MACE-MPA-0 (machine-learned potential) predicts that Co1 Cr3 Nb2 in R-3m has a ΔH_f of -0.08 eV atom⁻¹.

DFT-HSE06 predicts that Al3 Ge2 Mg3 Pt1 in P-62m has a ΔH_f of -0.52 eV atom⁻¹.

DFT-r2SCAN predicts that C3 Mg2 N6 Zn1 in C2/m has a ΔH_f of -0.56 eV atom⁻¹.

PBEsol+D3 predicts that In3 P2 in P-3m1 (remark: doubtful: it includes the strain energy of another functional's geometry) has a ΔH_f of 0.07 eV atom⁻¹.

DFT-HSE06 predicts that CaSbAsO6 in P312 (remark: doubtful: it includes the strain energy of another functional's geometry) has a ΔH_f of -1.85 eV atom⁻¹.

DFT-PBEsol predicts that Be4 Mg1 Se4 Te1 in Imm2 has a ΔH_f of -0.73 eV atom⁻¹.

DFT-PBEsol predicts that B2 Ba2 Mg1 O6 in R-3m has a ΔH_f of -2.85 eV atom⁻¹.

DFT-PBEsol gives Hf4 Ni1 Zn1 in Cmmm a ΔH_f of -0.23 eV atom⁻¹.